Computed values

HSE06-D3(BJ)//r²SCAN+rVV10 predicts that the etch step (*O)SiF3 + CHF3(g) → *OCHF2 + SiF4(g) (CHF3 breaking the last Si-O back bond; once the site has reacted with 1 HF) on fluorine-terminated (0001) surface of α-quartz SiO2 (9.7 F atoms per nm²) (A_cell = 1.44 nm²) (remark: one edge is a state of the slab's back) has a calculated gap between the highest occupied and lowest unoccupied levels of the thin slab before reaction, including surface states of 7.74 eV, a slab HOMO energy vs. vacuum before the reaction step of -10.19 eV, an E_LUMO − E_vac of the slab before reaction of -2.46 eV, a calculated post-step slab gap (thin slab, incl. surface states, free of gaseous products) of 7.71 eV, a highest occupied orbital energy ε_HOMO of the slab relative to E_vac (post-step, any volatile product removed) of -10.18 eV and an E_LUMO − E_vac of the slab (after the step, any gaseous product desorbed) of -2.48 eV.

HSE06-D3(BJ)//r²SCAN+rVV10 gives the reaction GaEt3 → GaEt2* + Et* (dissociative adsorption) on bare α-Al2O3(0001) (A_cell = 1.37 nm²) a calculated gap between the highest occupied and lowest unoccupied levels of the unreacted thin slab (surface states included) of 6.16 eV, a slab HOMO energy vs. vacuum before reaction of -7.44 eV, a vacuum-referenced LUMO level of the slab prior to the reaction of -1.28 eV and a calculated final-state thin-slab band gap (products adsorbed, surface states included) of 5.33 eV.

HSE06-D3(BJ)//r²SCAN+rVV10 gives the etch step CCl4(g) → CCl3 (on 2 Ga) + Cl (on 1 Ga), where the CCl3 is held only through its Cl, with no bond from its C to the surface (CCl4 breaking its C-Cl bond) on bare GaN(10-10) (0.99 nm² cell) (remark: a far lower form of the product probably exists; the path was followed in a higher electronic state) a calculated electronic band gap of the product-adsorbed thin slab, with surface states included of 1.91 eV.